Simulation summary

r²SCAN gives Cs2PbZn2S4 in C2/m (+1.6% biaxial strain in the (001) plane) a lattice parameter a of 16.21 Å, a lattice constant b of 4.163 Å, a c lattice constant of 8.099 Å, a theoretical density of 4.743 g cm⁻³, a ⟨dNN⟩ of 2.667 Å and a minimum distance from Pb to its nearest neighbors of 2.961 Å.
rVV10 gives C₄Te₆ in P2₁/c (at 4 GPa) a lattice parameter a of 6.218 Å, a lattice constant b of 7.285 Å, a c lattice constant of 10.95 Å, a theoretical density of 5.726 g cm⁻³, a ⟨dNN⟩ of 1.925 Å and a minimum distance from Te to its nearest neighbors of 2.056 Å.
r²SCAN gives AuCu2GeTe4 in I-42m (+2% biaxial strain in the (001) plane) a lattice parameter a of 6.180 Å, a c lattice constant of 11.62 Å, a theoretical density of 6.791 g cm⁻³, a ⟨dNN⟩ of 2.595 Å, a minimum distance from Te to its nearest neighbors of 2.565 Å and a longest Te–X distance (X = first-shell neighbor) of 2.719 Å.
r²SCAN predicts that 4H-GeC (ε_[0001] = -1.5%, uniaxial) has a lattice parameter a of 3.230 Å, a c lattice constant of 10.42 Å, a theoretical density of 5.975 g cm⁻³, a ⟨dNN⟩ of 1.961 Å, a minimum distance from C to its nearest neighbors of 1.956 Å and a longest C–X distance (X = first-shell neighbor) of 1.973 Å.
r²SCAN+D3(BJ) predicts that Pt₃Ti₂S₃Se₇ in P3m1 (at 3 GPa) has a lattice parameter a of 3.590 Å, a c lattice constant of 26.16 Å, a theoretical density of 7.561 g cm⁻³, a ⟨dNN⟩ of 2.471 Å, a minimum distance from Ti to its nearest neighbors of 2.445 Å and a longest Ti–X distance (X = first-shell neighbor) of 2.565 Å.
HSE06 predicts that Cs₃KAg₂P₂ (cesium potassium silver phosphide) in Pm has a lattice parameter a of 6.651 Å, a lattice constant b of 6.308 Å, a c lattice constant of 6.796 Å, a theoretical density of 4.347 g cm⁻³, a ⟨dNN⟩ of 3.026 Å and a conventional unit cell angle β of 106.6 deg.
r²SCAN gives Pb4MgSe2Te3 in I4mm a lattice parameter a of 4.467 Å, a c lattice constant of 31.41 Å, a theoretical density of 7.387 g cm⁻³ and a ⟨dNN⟩ of 3.004 Å.
HSE06 predicts that In2Al2BP5 in Cm (+2.4% biaxial strain in the (010) plane) has a lattice parameter a of 12.93 Å, a lattice constant b of 3.762 Å, a c lattice constant of 9.735 Å, a theoretical density of 3.571 g cm⁻³, a ⟨dNN⟩ of 2.278 Å and a minimum distance from B to its nearest neighbors of 2.017 Å.
HSE06 gives CaCsSbCl₆ in P312 ((0001) plane strained biaxially by -0.5%) a lattice parameter a of 7.073 Å, a c lattice constant of 7.717 Å, a theoretical density of 2.520 g cm⁻³, a ⟨dNN⟩ of 2.765 Å, a minimum distance from Sb to its nearest neighbors of 2.659 Å and a longest Sb–X distance (X = first-shell neighbor) of 2.659 Å.
PBEsol gives Na2PdSe2 in Cmc21 a lattice parameter a of 3.694 Å, a lattice constant b of 10.68 Å, a c lattice constant of 11.24 Å, a theoretical density of 4.645 g cm⁻³ and a ⟨dNN⟩ of 2.660 Å.
rev-vdW-DF2 predicts that FePdSe₄ (iron palladium selenide) in C2/m (parallel spins) has a lattice parameter a of 11.89 Å, a lattice constant b of 3.577 Å, a c lattice constant of 6.373 Å, a theoretical density of 6.915 g cm⁻³ and a ⟨dNN⟩ of 2.418 Å.
PBEsol predicts that PbPr₂Sc₂O₇ (lead praseodymium scandium oxide) in I4/mmm (at 6 GPa) has a lattice parameter a of 3.954 Å, a c lattice constant of 20.32 Å, a theoretical density of 7.224 g cm⁻³, a ⟨dNN⟩ of 2.117 Å, a minimum distance from Pb to its nearest neighbors of 2.796 Å and a longest Pb–X distance (X = first-shell neighbor) of 3.021 Å.